r2SCAN molecular dynamics gives the recoil ejection of HfCl from the surface of a-HfO$_{2}$ with 6.7 OH per nm², modified by swapping OH for Cl at 6.7 per nm² (outward-normal kick to the whole HfCl group incl. shared ligands, 3 Hf-O, 3 Hf-Cl and 1 Cl-Hf bonds to the surface, Hf 3.66 Å below the highest atom, 1.19 nm² cell, 0 K, one trajectory, 15.38 eV recoil, departing fragment = kicked atoms plus ligands that stayed on them, minus any that broke away) (remark: may be off, as the trajectory didn't conserve energy well; a learned potential made the glass) a kinetic energy of the departing fragment along the normal (at 179.74 fs) of 1.22 eV, a kinetic energy of the departing fragment along the normal (at 227.74 fs) of 1.05 eV, a kinetic energy of the departing fragment along the normal (at 296.69 fs) of 0.58 eV, a kinetic energy of the departing fragment along the normal (at 376.18 fs) of 0.49 eV, a kinetic energy of the departing fragment along the normal (at 436.18 fs) of 0.60 eV and a kinetic energy of the departing fragment along the normal (at 505.14 fs) of 0.93 eV.